Calculated properties

At the PBEsol level, the band of the antisymmetric Si-F stretch of F bonded to Si (one mode per cell) on a-SiO2 surface at a coverage of 4.1 F atoms per nm² (lateral cell size 1.5 nm²) (remark: not checked against measurements; one small patch, and a learned potential made the glass; rough, from few k-points) shows an in-plane IR intensity per cell (x + y) of 160 km/mol.
According to HSE06 (partly with r2SCAN force constants) + T-matrix and Boltzmann transport, a magnesium atom occupying a hafnium lattice site in baddeleyite-type HfO2 (defects of charge -2 at 1 x 10^20 /cm^3, no scattering by free electrons or holes, axis convention c > b > a) (remark: the same calculation in r2SCAN missed its lab check on dopants that give free carriers; the defect's scattering is probably a little low; the host's anharmonic force constants fit less well than usual) has a lattice thermal conductivity along the a axis at 300 K of 11.2 W/m·K, a lattice thermal conductivity along the b axis at 300 K of 11.9 W/m·K and a lattice thermal conductivity perpendicular to the ab plane at 300 K of 9.71 W/m·K.
According to r2SCAN + T-matrix and Boltzmann transport, Si on In's site in ZnInGaO4 in R3m (ordered model, charge +1, no free-carrier scattering, 1e20 defects/cm³) (remark: this method missed its lab check on dopants that give free carriers; the defect's scattering is probably a little low; the real, disordered material conducts heat much less well) has an in-plane (⊥ c) lattice thermal conductivity at 300 K of 23.7 W/m·K and a lattice contribution to the thermal conductivity in the c direction at 300 K of 18.2 W/m·K.
According to RPBE//r2SCAN+rVV10, the reaction O-H* + Mo(NtBu)2(NMe2)2 → O-Mo(NtBu)2(NMe2)* + HNMe2 (first ligand exchange) on hydroxylated α-Al2O3(0001) surface (15.3 bridging OH nm⁻²) (1.37 nm² slab cell) (remark: not checked against measurements) has an adsorption energy prior to reaction, negative for binding of 0.63 eV.
According to optB88-vdW//rev-vdW-DF2, Ru(10-11) slab with adsorbed cyclo[C(C(CH)(CH3))CCHC(CH3)(O)CHCH] (remark: the same calculation in rev-vdW-DF2 missed its lab check) has an E_form (ref. CH4(g), H2O(g), H2(g)) of 7.38 eV.